{"compound": "reactant complex (RC) of the protolysis PtF5I(g) + HI(g) → PtF4I2(g) + HF(g)", "system": "spin triplet", "method": "PBE0-D3(BJ)//ωB97X-D3(BJ)", "remark": "not checked against measurements; strong spin-orbit coupling is left out", "H(298 K) − ΣH(free reactants, 298 K) [kJ/mol]": -50.4}
{"compound": "product complex (PC) for the ligand exchange Ga(CH3)3(g) + SiF4(g) → Ga(CH3)2F(g) + SiF3CH3(g)", "system": "singlet state", "method": "ωB97M-V//ωB97X-D3(BJ)", "remark": "not checked against measurements", "H(298 K) − ΣH(free reactants, 298 K) [kJ/mol]": -39.6}
{"compound": "product complex of the gas-phase oxygen transfer MoBr4 + N2O → MoOBr4 + N2", "system": "spin triplet", "method": "PBE0-D3(BJ)//ωB97X-D3(BJ)", "remark": "not checked against measurements", "H(298 K) − ΣH(free reactants, 298 K) [kJ/mol]": -187.8}
{"compound": "reactant complex of the gas-phase oxidative addition Rh(EtCp) + HI → RhH(EtCp)I", "system": "spin triplet", "method": "r2SCAN-D4//ωB97X-D3(BJ)", "remark": "not checked against measurements", "H(298 K) − ΣH(free reactants, 298 K) [kJ/mol]": -98.6}
{"compound": "the product complex of the gas-phase abstraction Nb(CH3O)5 + OH → Nb(CH3O)4(HCHO) + H2O", "system": "doublet", "method": "PW6B95-D3(BJ)//ωB97X-D3(BJ)", "remark": "not checked against measurements", "H(298 K) − ΣH(free reactants, 298 K) [kJ/mol]": -147.2}
{"compound": "reactant complex (RC) of the protolysis Ti(CH3)Cl3(g) + CH3OH(g) → Ti(CH3O)(CH3)Cl2(g) + HCl(g)", "system": "singlet state", "method": "PBE0-D3(BJ)//ωB97X-D3(BJ)", "remark": "not checked against measurements", "H(298 K) − ΣH(free reactants, 298 K) [kJ/mol]": -40.9}
{"compound": "reactant complex of the gas-phase abstraction MoH2Cp2 + F → MoHCp2 + HF", "system": "S = 1/2", "method": "ωB97M-V//ωB97X-D3(BJ)", "remark": "not checked against measurements", "H(298 K) − ΣH(free reactants, 298 K) [kJ/mol]": -236.2}
{"compound": "Mo(C6H6)(CO)2···Si2H6 precursor complex on the gas-phase oxidative-addition pathway to Mo(C6H6)(SiH3)2(CO)2", "system": "singlet state", "method": "ωB97M-V//ωB97X-D3(BJ)", "remark": "not checked against measurements", "H(298 K) − ΣH(free reactants, 298 K) [kJ/mol]": -135.3}
{"compound": "reactant complex of the gas-phase oxidative addition Mo(EtCp)2 + CH3CH2I → Mo(C2H5)(EtCp)2I", "system": "spin triplet", "method": "ωB97M-V//ωB97X-D3(BJ)", "remark": "not checked against measurements", "H(298 K) − ΣH(free reactants, 298 K) [kJ/mol]": -17.9}
{"compound": "reactant complex (RC) of the protolysis Ta(NH2)2Br3(g) + NH3(g) → Ta(NH2)3Br2(g) + HBr(g)", "system": "singlet state", "method": "ωB97M-V//ωB97X-D3(BJ)", "remark": "not checked against measurements", "H(298 K) − ΣH(free reactants, 298 K) [kJ/mol]": -106.0}
{"compound": "the product complex of the gas-phase ligand exchange ReF6 + TiCl4 → ReClF5 + TiCl3F", "system": "doublet", "method": "ωB97M-V//ωB97X-D3(BJ)", "remark": "not checked against measurements; strong spin-orbit coupling is left out", "H(298 K) − ΣH(free reactants, 298 K) [kJ/mol]": -26.7}
{"compound": "the product complex of the gas-phase ligand exchange Rh(hfac)(CO)2 + AlH(CH3)2 → RhH(CO)2 + Al(hfac)(CH3)2", "system": "singlet; hfac: hexafluoroacetylacetonate", "method": "ωB97M-V//ωB97X-D3(BJ)", "remark": "not checked against measurements", "H(298 K) − ΣH(free reactants, 298 K) [kJ/mol]": -215.9}
{"compound": "complex of Hf(CH3O)3(HCHO) with H2O produced in the gas-phase abstraction reaction between Hf(CH3O)4 and OH", "system": "S = 1/2", "method": "PBE0-D3(BJ)//ωB97X-D3(BJ)", "remark": "not checked against measurements", "H(298 K) − ΣH(free reactants, 298 K) [kJ/mol]": -149.8}
{"compound": "the product complex of the gas-phase ligand exchange RuF5 + Al(CH3)2Cl → RuClF4 + Al(CH3)2F", "system": "quartet", "method": "PW6B95-D3(BJ)//ωB97X-D3(BJ)", "remark": "not checked against measurements", "H(298 K) − ΣH(free reactants, 298 K) [kJ/mol]": -240.6}
{"compound": "the reactant complex of the gas-phase protolysis Ti(N(CH3)2)3Cp + CH3OH → Ti(N(CH3)2)2(CH3O)Cp + HN(CH3)2", "system": "singlet", "method": "ωB97M-V//ωB97X-D3(BJ)", "remark": "not checked against measurements", "H(298 K) − ΣH(free reactants, 298 K) [kJ/mol]": -30.7}
{"compound": "product complex of the gas-phase ligand exchange Rh(C2H4)2(acac) + GeH4 → RhH(C2H4)2 + GeH3OC(CH3)(CHC(CH3)(O))", "system": "singlet; acac: acetylacetonate", "method": "PW6B95-D3(BJ)//ωB97X-D3(BJ)", "remark": "not checked against measurements", "H(298 K) − ΣH(free reactants, 298 K) [kJ/mol]": 79.7}